First-principles data

PdBiS [P213], neutral Pd vacancy, 24-atom cell / vdW-DF2 / DOS within ~0.4 eV of E_F 0.364 states/eV per atom
Y4SiAs2Se [I-4m2], Sb substituting for Se, 1 in 8 / hybrid DFT (HSE06) / DOS within ~0.4 eV of E_F 0.172 states/eV per atom
monoclinic HfTa4Nb2C7 [#12] / hybrid DFT (HSE06) / DOS within ~0.4 eV of E_F 0.253 states/eV per atom
monoclinic NbAl2 [#10] / DFT (PBEsol) / DOS within ~0.4 eV of E_F 0.423 states/eV per atom
spinel Mg2VO4 / AM05 / DOS within ~0.4 eV of E_F 0.372 states/eV per atom / degree of spin polarisation around E_F 99.53 % / max. atomic spin moment m_s 0.957 Bohr magnetons
tetragonal NbAu3 [#123] / DFT (r2SCAN) / DOS within ~0.4 eV of E_F 0.515 states/eV per atom
FeIr4Co3 [I4/mmm] / DFT (r2SCAN) / DOS within ~0.4 eV of E_F 1.183 states/eV per atom / degree of spin polarisation around E_F -8.46 % / max. atomic spin moment m_s 3.144 Bohr magnetons
orthorhombic La2CoIn [#63] / DFT (PBEsol) / DOS within ~0.4 eV of E_F 0.798 states/eV per atom
Au13Ag3 [Amm2], neutral Ag vacancy (next to 2 Ag and 10 Au), 32-atom cell / DFT (PBEsol) / DOS within ~0.4 eV of E_F 0.276 states/eV per atom
rhombohedral Mn4Co8Ga3Al [#166], Li-for-Ga substitution (site 2 of 2), 1 in every 9 substituted / DFT (r2SCAN) / DOS within ~0.4 eV of E_F 0.840 states/eV per atom / degree of spin polarisation around E_F 2.26 % / total spin moment per cell 52.99 Bohr magnetons / max. atomic spin moment m_s 3.006 Bohr magnetons
orthorhombic WTi2VO8 [#65] / optPBE-vdW (remark: not the ground state) / DOS within ~0.4 eV of E_F 0.476 states/eV per atom / degree of spin polarisation around E_F 46.95 % / max. atomic spin moment m_s 1.933 Bohr magnetons
monoclinic ZrAu6Ag [#12] / optPBE-vdW / DOS within ~0.4 eV of E_F 0.402 states/eV per atom
orthorhombic HfRhSi [#62] / hybrid DFT (HSE06) / DOS within ~0.4 eV of E_F 0.488 states/eV per atom
tetragonal Ta3Au2 [#139] / DFT (LDA) / DOS within ~0.4 eV of E_F 0.608 states/eV per atom
tetragonal VFe2Pt9 [#123], neutral vanadium vacancy defect, calculated in a cell of 48 atoms / DFT (PBEsol) / DOS within ~0.4 eV of E_F 1.069 states/eV per atom / degree of spin polarisation around E_F -21.41 % / total spin moment per cell 36.66 Bohr magnetons / max. atomic spin moment m_s 3.345 Bohr magnetons
Y2SiSe [P4/mmm] / hybrid DFT (HSE06) / DOS within ~0.4 eV of E_F 0.175 states/eV per atom
tetragonal Ta3Pd7Au2 [#139] / HSE03 / DOS within ~0.4 eV of E_F 0.397 states/eV per atom
monoclinic Ge5Si2C [#6], neutral F in an interstitial position, calculated in a cell of 32 atoms / hybrid DFT (HSE06) / DOS within ~0.4 eV of E_F 0.110 states/eV per atom
La2Ni [C2/m], neutral Ni vacancy, 30-atom cell / DFT (r2SCAN) / DOS within ~0.4 eV of E_F 1.145 states/eV per atom
tetragonal TiV2N [#129], neutral vanadium antisite on the Ti site, calculated in a cell of 32 atoms / vdW-DF-cx / DOS within ~0.4 eV of E_F 0.832 states/eV per atom
tetragonal CaAu2GaGe [#129] / DFT (PBEsol) / DOS within ~0.4 eV of E_F 0.409 states/eV per atom
trigonal TiMoSi2C4 [#156] / DFT (PBEsol) / DOS within ~0.4 eV of E_F 0.356 states/eV per atom
tetragonal CsCu4S3 [#123] / SOGGA / DOS within ~0.4 eV of E_F 0.518 states/eV per atom
W5MoIr5Cu [Pm] / DFT (LDA) / DOS within ~0.4 eV of E_F 0.602 states/eV per atom